First-principles data

At the r2SCAN+rVV10 level, a free-standing (001) slab of polar orthorhombic (Pca21) ZrO₂ with 6 cation layers (c-axis polar slab, 1×2 periodicity, 2 × (OH⁻ on the positive, H⁺ on the negative face), 1 La_Zr and 1 F_O per 53 Å² cell, dopants in the top cation layer of the P− surface) (remark: not checked against measurements; sensitive to the arrangement of H; the k-mesh can miss a band edge) shows an ionisation energy (polarization's positive face) of 6.74 eV, an ionisation energy (polarization's negative face) of 5.94 eV, an electron affinity (polarization's positive face) of 2.66 eV, an electron affinity (polarization's negative face) of 1.86 eV and a calculated band gap (counting any surface states) of 4.1 eV. According to r2SCAN+rVV10, a substrate-free ZrO₂ film 6 cation layers thick, cut parallel to the (101) plane of the tetragonal P42/nmc crystal (indexed to lattice parameters 3.6, 3.6 and 5.2 Å, clean slab, each 45 Å² surface cell containing 1 O vacancy and 1 Mg on outermost-layer Zr sites) (remark: not checked against measurements; the k-mesh can miss a band edge) has an ionisation energy (face near the dopants) of 6.50 eV, an ionisation energy (far face) of 6.72 eV, an electron affinity (face near the dopants) of 2.67 eV, an electron affinity (far face) of 2.89 eV and a calculated band gap (counting any surface states) of 3.8 eV. According to HSE06 on r2SCAN+rVV10 geometries, a self-supporting (110)-cut sheet of tetragonal anatase (I41/amd) TiO₂ made up of 12 layers of cations (with 1 adsorbed HF per face in a 25 Å² surface unit cell) (remark: this method missed its lab check; sensitive to the arrangement of H; the k-mesh can miss a band edge) has an ionisation energy (from the bulk band edge, mean of both faces) of 10.07 eV. According to HSE06 on r2SCAN+rVV10 geometries, a free-standing (100) film of 2 cation layers cut from α-PbO2-type (Pbcn) SnO2 (indexed on a 4.7 × 5.7 × 5.2 Å cell, bare) (remark: not checked against measurements; the k-mesh can miss a band edge) has an ionisation energy (mean of both faces) of 9.04 eV, an electron affinity (mean of both faces) of 6.13 eV and a calculated band gap (counting any surface states) of 2.9 eV. At the one-shot HSE06 on r2SCAN+rVV10 orbitals and geometries level, an unsupported 5-cation-layer Hf₀.₅Zr₀.₅O₂ (211) slab cleaved from the antipolar Pbca phase (uncapped, strained -3% along both in-plane axes, Hf and Zr each occupying every other cation plane, face indexed on a 10.0 × 5.2 × 5.1 Å lattice) (remark: this method missed its lab check; the k-mesh can miss a band edge) shows an ionisation energy (from the bulk band edge, face with the higher vacuum level) of 8.48 eV and an ionisation energy (from the bulk band edge, face with the lower vacuum level) of 7.81 eV. At the one-shot HSE06 on r2SCAN+rVV10 orbitals and geometries level, free-standing GaN(110) film, zinc blende (F-43m), 10 cation layers (3 HF adsorbed per side per 57 Å², (2×2) surface unit cell, indices of the 4.5 × 4.5 × 4.5 Å bulk cell) (remark: this method missed its lab check; sensitive to the arrangement of H; the k-mesh can miss a band edge) shows an ionisation energy (from the bulk band edge, mean of both faces) of 7.99 eV. At the one-shot HSE06 on r2SCAN+rVV10 orbitals and geometries level, a free-standing (010) slab of polar orthorhombic (Pca21) HfO₂ with 6 cation layers (polar axis c, 2×1 cell, bare, doped with 1 Al for Hf and 1 interstitial H per 53 Å² cell, dopants in the outermost cation layer at the face with the higher vacuum level before doping) (remark: not checked against measurements; the k-mesh can miss a band edge) shows an ionisation energy (face with the higher vacuum level before doping) of 7.97 eV, an ionisation energy (face with the lower vacuum level before doping) of 8.89 eV, an electron affinity (face with the higher vacuum level before doping) of 2.38 eV, an electron affinity (face with the lower vacuum level before doping) of 3.31 eV and a calculated band gap (counting any surface states) of 5.6 eV. At the r2SCAN+rVV10 level, a free-standing (111) film of 6 cation layers cut from polar orthorhombic (Pca21) HfO2 (polar axis c, 1×2 cell, with 2 × (OH⁻ added on the positive face and H⁺ added on the negative face), doped with 2 Y for Hf and 1 O vacancy per 90 Å² cell, dopants in the middle layers) (remark: not checked against measurements; sensitive to the arrangement of H; the k-mesh can miss a band edge) shows an ionisation energy (polarization's positive face) of 6.15 eV, an ionisation energy (polarization's negative face) of 6.21 eV, an electron affinity (polarization's positive face) of 1.83 eV, an electron affinity (polarization's negative face) of 1.89 eV and a calculated band gap (counting any surface states) of 4.3 eV. According to one-shot HSE06 on r2SCAN+rVV10 orbitals and geometries, a free-standing (101) slab of polar orthorhombic (Pca21) ZrO₂ with 5 cation layers (polar axis along c, clean surfaces) (remark: not checked against measurements; it may have no barrier to the lower form; only metastable; the k-mesh can miss a band edge) has an ionisation energy (polarization's positive face) of 5.98 eV, an ionisation energy (polarization's negative face) of 7.37 eV, an electron affinity (polarization's positive face) of 1.35 eV, an electron affinity (polarization's negative face) of 2.74 eV and a calculated band gap (counting any surface states) of 4.6 eV.